Simulation summary

* otherwise adsorbate-free Si(001)-(2×1), reaction SnCl3* → SnCl2* + Cl* (decomposition of an adsorbed fragment; the group's Cl moves to a surface Si atom that is three or more bonds from its site, and its Sn atom bonds to a surface Si atom that is three or more bonds from its site) at the two atoms of one dimer (Si-SnCl3 and Si-Cl), 2.36 nm² slab cell: HSE06-D3(BJ)//r²SCAN+rVV10 (remark: r2SCAN+rVV10 missed its lab check on barriers; a higher saddle may lie on the way; the saddle covers only a later part of the step; the surface rearranged as it relaxed) reaction barrier referenced to the starting point of the path 0.11 eV, reverse activation barrier Ea(rev) -0.07 eV, overall energy barrier (largest rise from any state to a later one) 0.20 eV
* amorphous Si3N4 with 4.3 NH2 and 4.3 NH per 100 Å² of surface, reaction CHO2* + H2 → HCOOH + H* at a full inhibitor layer of HCOOH (bound by HCOOH + NH2* → CHO2* + NH3; 4.3 per nm²), 1.16 nm² surface unit cell, gas-phase pressure of 10 Pa: transition-state theory on optB88-vdW//r²SCAN+rVV10 (remark: r2SCAN+rVV10 missed its lab check on layers' densities and losses; its edge-sharing tetrahedra may be unusually reactive; one patch of a glass that a learned potential made; the loss may only thin the layer; the slab has a lower form) log10(r_net / s⁻¹) per site at 150 °C, competing reactions neglected -21.1, log10(r_net / s⁻¹) per site at 250 °C, competing reactions neglected -16.6, log10(r_net / s⁻¹) per site at 350 °C, competing reactions neglected -13.5, log10(r_net / s⁻¹) per site at 450 °C, competing reactions neglected -11.3
* short-circuited Mo(110)/Hf0.5Zr0.5O2(001)/Mo(110) capacitor with a polar Pca2_1 film, single-domain ordered-alloy slab with 10 cation planes, bcc molybdenum strained to fit it, atomically abrupt interfaces, polarization measured from the cubic fluorite structure: RPBE on r²SCAN+rVV10 geometries (remark: the same calculation in r2SCAN+rVV10 missed its lab check; includes any change in the interface's bonding) change in electron barrier height on polarisation reversal (pointing away from the electrode minus towards it) 0.18 eV
* gaseous CuCp(py), name: (cyclopentadienyl)(pyridine)copper: ωB97M-V//ωB97X-D3(BJ) (remark: not checked against measurements; the double hybrid and the other functionals disagree) vertical IP 6.60 eV, adiabatic IE 6.51 eV
* a-Ga2O3, O atom (bonded to 3 Ga; 3.15 Å from the defect) at interstitial H (charge -1; as H on metal; nearest metals Ga at 1.6 Å, Ga at 2.1 Å, Ga at 2.8 Å, Ga at 2.8 Å and Ga at 3.5 Å): HSE06 on r²SCAN geometries (remark: such values missed their lab check; a learned potential made the glass; usually not the lowest form at this charge) C_Q (e²qQ/h) of ¹⁷O 5.94 MHz
* hydroxylated α-Al2O3(0001) slab bearing 15.3 bridging OH per square nanometer of surface, band of the C-H stretch of CH bonded to two C and Hf (the lower in wavenumber of 2 such; one mode per cell) at the reacting site after the step O-H* + Hf(MeCp)2Me(OMe) → O-Hf(MeCp)2(OMe)* + CH4, lateral cell size 1.4 nm²: rev-vdW-DF2 (remark: not checked against measurements; the product may have lower forms) infrared band strength per cell for out-of-plane polarisation 1.6 km/mol
* amorphous HfO2 with 6.7 OH per 100 Å² of surface, reaction Ru(tmm)(CO)3 → Ru(tmm)(CO)2* + CO (Ru(tmm)(CO)3 = tricarbonyl(trimethylenemethane)ruthenium) at a full inhibitor layer of 3-hexyne (bound by hexyne + H* → C6H11*; 2.5 per nm²), 1.19 nm² surface unit cell, gas-phase pressure of 10 Pa: transition-state theory on r²SCAN+rVV10 (remark: not checked against measurements; a higher saddle may lie on the way; from a constrained structure, not a true saddle; one patch of a glass that a learned potential made; with estimated vibrations) lg(A/s⁻¹) for the forward reaction of the adsorbed reactant, T = 250 °C 13.2, log10 k_fwd (k_fwd in s⁻¹, adsorbed reactant) at 250 °C -21.1
* amorphous InGaZnO4 of low density (5.53 g/cm³), O atom (neighbours Ga at 1.80 Å (which has 4 O), Zn at 1.87 Å (4 O), Zn at 1.97 Å (4 O)), defect-free, quenched sample 1, 1 eV broadening, energy scale calibrated to ZnO's measured peak: r²SCAN with a full core hole (remark: not checked against measurements; a learned potential made the glass) maximum cross-section σ_max of the 1st of 2 O K-edge absorption peaks 1.18 Mb, absolute height of the 2nd of 2 peaks in the oxygen K-edge absorption spectrum 0.48 Mb
* NCO⁻ formation from gaseous Sc(NCO)3 by electron-induced ion-pair dissociation, leaving Sc(NCO)2⁺: PBE0-D3(BJ)//ωB97X-D3(BJ) (remark: not checked against measurements) thermochemical reaction threshold ΔE(0 K) 8.53 eV
* amorphous mixed oxide of indium, gallium and zinc in the atomic proportions 1:1:2, O atom (bonded to 2 In and 1 Zn; 3.49 Å from the defect) at an O vacancy holding one H (charge -1; as H on metal; the missing O was bonded to 1 In, 1 Ga and 2 Zn; nearest metals In at 1.7 Å, In at 2.1 Å, Zn at 2.2 Å, Ga at 2.7 Å and Zn at 3.2 Å): LAK on r²SCAN geometries (remark: such values missed their lab check; a learned potential made the glass; metals trap two of the electrons, and in HSE06 such forms are almost never as stable as charge +1; includes a lasting rearrangement of the glass) C_Q (e²qQ/h) of ¹⁷O 2.65 MHz
* CH3C(C)CCCH3(ads) → 2 CH3CC(ads) on Ru(10-11): RPBE//rev-vdW-DF2 forward activation barrier from the adsorbed reactant 0.84 eV
* amorphous InZnO_x (In/Zn = 1/1), O atom (neighbours In at 2.11 Å (which has 5 O), In at 2.13 Å (6 O), In at 2.22 Å (5 O)), defect-free, melt-quenched sample 4, broadened by 1 eV, energy scale aligned to the experimental peak of ZnO: r²SCAN with half a core hole (remark: not checked against measurements; a learned potential made the glass) maximum cross-section σ_max of the 1st of 4 O K-edge absorption peaks 1.15 Mb, absolute height of the 2nd of 4 peaks in the oxygen K-edge absorption spectrum 0.91 Mb, maximum cross-section of the 3rd of 4 peaks in the O K-edge absorption spectrum 0.72 Mb, O K-edge NEXAFS peak height (absolute cross section, 4th of 4 peaks) 0.44 Mb
* α-cristobalite SiO2(101) surface with 4.9 single silanol groups per nm², C atom (in C9H17HfN2; bonded to H, 2 C and Hf; one of 5 alike) of the adsorbed product of the step O-H* + HfCp(NMe2)3 → O-Hf(C5H5)(NMe2)2* + HNMe2, adsorbed at a surface density of 0.61 × 10¹⁴ per cm²: HSE06 ΔSCF on r²SCAN+rVV10 geometries (remark: its lab check passed, but had no case like this; the product may have lower forms) binding energy Eb of the carbon 1s level with respect to the vacuum level of the surface without adsorbates (calibrated to one measured line) 290.37 eV
* hexagonal GaAs in P6_3mc, hexagonal, growth-type intrinsic stacking fault (I1) on (0001): r2SCAN dilatation normal to the fault plane -0.019 Å, electron potential-energy step across the fault, towards the cation face 0.000 eV
* selenium adatom on free-standing single-layer 1T-PtSe2: HSE06 (remark: such sites, shapes and spins missed their lab check) μ_spin, net, at charge +1 1 Bohr magnetons, μ_spin, net, at charge 0 0.0 Bohr magnetons, μ_spin, net, at charge -1 1 Bohr magnetons
* bare Mo(110), F atom (bonded to Si, and to Mo of the surface; one of 3 alike) of intact adsorbed SiF4, coverage 0.89 per nm²: r²SCAN on r²SCAN+rVV10 geometries (remark: at best metastable, as a reacted form is lower) ground-state q_Bader(F) -0.83 e, F Bader charge (core-hole state, incl. hole charge) -0.10 e, Bader electron gain ΔN of the adsorbate in response to core ionization (overestimates the transferred charge) 0.51
* the gas-phase ion-pair formation e⁻ + TaFCl2 → TaCl2⁺ + F⁻ + e⁻: B2GP-PLYP-D3(BJ)//ωB97X-D3(BJ) (remark: not checked against measurements; a ground state's spin is unsure) thermochemical reaction threshold ΔE(0 K) 10.78 eV
* amorphous mixed oxide of indium, gallium and zinc in the atomic proportions 1:3:2, O atom (neighbours Ga at 1.84 Å (which has 5 O), Zn at 1.93 Å (4 O), Zn at 1.96 Å (4 O); 2.49 Å from the defect) at interstitial H (charge 0; as H on metal; nearest metals Zn at 1.8 Å, Ga at 1.9 Å, Ga at 2.8 Å, Ga at 2.8 Å and Zn at 3.1 Å): HSE06 on r²SCAN geometries (remark: a learned potential made the glass; this form is never the stable one in HSE06) s-orbital spin population in the atom's PAW sphere 0.002 electrons, p-electron spin moment of the atom within its PAW sphere 0.110 electrons
* Si-N bond breaking by OH⁻(aq) in SiCN modeled as a Si(CH3)(NH2)2-NHSiH3 cluster, 3 additional explicit H₂O, etchant at 1 mol L⁻¹, associative reaction path: ωB97M-V/C-PCM//B3LYP-D4 (remark: this method missed its lab check; ωB97M-V's Si-N barriers are far below those from measured etch rates) maximum Gibbs energy rise from the reactants or any minimum to a later transition state at 25 °C 86.6 kJ mol⁻¹, decadic logarithm of the Eyring–Polanyi rate per bond in s⁻¹ at 25 °C with etchant at 1 mol dm⁻³ -2.4
* isolated system of one neutral boron atom and one neutral chromium atom, lowest-lying state found, classical elastic scattering, repulsive part of the interaction, vs. relative kinetic energy: scalar-relativistic MP2 (remark: not checked against measurements) diffusion cross section at 100 eV 1.78 Å², diffusion cross section at 300 eV 1.00 Å², diffusion cross section at 1000 eV 0.426 Å², diffusion cross section at 3000 eV 0.169 Å²
* loss of one H atom from adsorbed C2H4 to the Al/Rh-terminated RhAl(110) surface, leaving CH2CH* and H*: harmonic transition-state theory on r²SCAN+rVV10//rev-vdW-DF2 (remark: the same calculation in rev-vdW-DF2 missed its lab check on barriers) log10(kf/s⁻¹) at 200 °C 6.3, log10(kf/s⁻¹) at 300 °C 7.4, log10(kf/s⁻¹) at 400 °C 8.1, base-10 logarithm of the per-site reverse rate constant in s⁻¹ at 300 °C and unit coverages 8.6, log10 of the reaction probability per gas-surface collision at 300 °C 0.0
* monoclinic Al7BN8 in Cm, monoclinic, antimony replacing boron (Sb_B), ordered alloy, chemical potentials referenced to the elemental phases: r²SCAN with HSE06 band edges (remark: not converged with the cell's size; not checked against measurements) formation energy (EF = Eg/2) 3.46 eV, lowest-formation-energy charge state at midgap 2 e
* the gas-phase dissociation SiClBr → SiBr + Cl: ωB97M-V//ωB97X-D3(BJ) (remark: not checked against measurements) BDE at 0 K 4.49 eV
* isolated system of one neutral scandium atom and one neutral cesium atom, pair energy minus the sum of the isolated-atom energies, lowest state found: scalar-relativistic CCSD(T) (remark: not checked against measurements) interaction energy at a separation of 0.9 Å 282.1 eV, interaction energy at a separation of 1 Å 193.9 eV, interaction energy at a separation of 1.1 Å 131.9 eV, interaction energy at a separation of 1.2 Å 90.99 eV, interaction energy at a separation of 1.3 Å 64.82 eV, interaction energy at a separation of 1.4 Å 46.45 eV